Computed values

| crystal | symmetry | method | b-axis κ_l at room temperature obtained by solving the BTE with the r²SCAN functional [W m⁻¹ K⁻¹] | c-axis κ_lat at room temperature from first-principles Boltzmann transport (r²SCAN) [W m⁻¹ K⁻¹] | MFP below which phonons contribute 50% of κ_lat at room temperature (r²SCAN, BTE) [nm] | average LTC at room temperature excluding isotope scattering, from r2SCAN Boltzmann transport calculations [W m⁻¹ K⁻¹] | fractional four-phonon contribution to the inverse lifetime of heat-carrying phonons at room temperature from Boltzmann transport theory at the r2SCAN level [%] | lattice contribution to the thermal conductivity at room temperature, maximized over direction (Boltzmann equation, r2SCAN functional) [W m⁻¹ K⁻¹] |
|---|---|---|---|---|---|---|---|---|
| γ-Ca2SiO4 | #62 | r2SCAN meta-GGA | 8.11 | 8.93 | 30.8 | 7.55 | 4.2 | 8.93 |